Computed values

Task: estimate the r2SCAN result for PbMg₂ZnSe₄ (space group Pm) (in the PbCd₂ZnSe₄ lattice).
Answer: calculated smallest direct gap 1.977 eV

Task: estimate the BEEF-vdW result for ScNiCuZn (space group F4̄3m).
Answer: calculated band gap 0.00 eV